Computed values

With r2SCAN+rVV10, we obtain for a hexagonal GaN(10-10)/tetragonal ZrO2(101) stack, fit 2 a work of separation of 1.43 J/m², a shortest distance across of 1.86 Å and an interface dipole of 0.359 eV.

With r2SCAN+rVV10, we obtain for a bcc W(110)/Nb(110) stack a work of separation of 5.37 J/m², a shortest distance across of 2.59 Å and a contact potential of 0.332 eV.

Calculations on a CaF2(111)/CdBr2(0001) [4H polytype] stack with r2SCAN+rVV10 yield a work of separation of 0.272 J/m², a shortest distance across of 3.29 Å and an interface dipole of 0.300 eV.

With r2SCAN+rVV10, we obtain for a TaNi2(001)/AlN(10-10) stack (remark: this method failed a lab check: work of separation) a work of separation of 2.68 J/m².

With r2SCAN+rVV10, we obtain for a NaBr(100)/tetragonal BaTiO3(100) stack a work of separation of 1.05 J/m², a shortest distance across of 2.66 Å and an interface dipole of 0.573 eV.

Calculations on a SrF2(111)/TbPO4(100) stack with r2SCAN+rVV10 yield a work of separation of 0.994 J/m², a shortest distance across of 2.14 Å and an interface dipole of 0.0504 eV.

With r2SCAN+rVV10, we obtain for a Cu(100)/WSi2(001) stack a work of separation of 3.37 J/m², a shortest distance across of 2.22 Å and a contact potential of 0.0589 eV.

With r2SCAN+rVV10, we obtain for a NiTe2(0001)/MgBr2(0001) stack (remark: this method failed a lab check: work of separation) a work of separation of 0.252 J/m².